Calculated properties

Task: estimate the r²SCAN result for Ag4Ru6O19 (I23, cubic).
Answer: field gradient Vzz (Ag) 5.65 ×10²¹ V/m², field gradient's asymmetry (Ag) 0.00, field gradient Vzz (Ru) 6.16 ×10²¹ V/m², field gradient's asymmetry (Ru) 0.41, quadrupole coupling size (Ru) 68.6 MHz and highest NQR line (Ru) 20.0 MHz

Q: What does r²SCAN give for Pd6Ag2P (Fm-3m, cubic)?
A: The field gradient Vzz (Ag) is 0.00 ×10²¹ V/m² and the field gradient Vzz (P) is 0.00 ×10²¹ V/m².

Q: What does r²SCAN give for SrCa2 (I4/mmm, tetragonal)?
A: The field gradient Vzz (Sr) is -1.09 ×10²¹ V/m², the field gradient's asymmetry (Sr) is 0.00, the quadrupole coupling size (Sr) is 8.02 MHz, the highest NQR line (Sr) is 1.34 MHz, the field gradient Vzz (Ca) is 0.10 ×10²¹ V/m² and the field gradient's asymmetry (Ca) is 0.00.

Task: estimate the r²SCAN result for Sr2ZnS3 (Pnma, orthorhombic).
Answer: field gradient Vzz (Zn) -1.90 ×10²¹ V/m², field gradient's asymmetry (Zn) 0.06, quadrupole coupling size (Zn) 5.61 MHz and highest NQR line (Zn) 1.68 MHz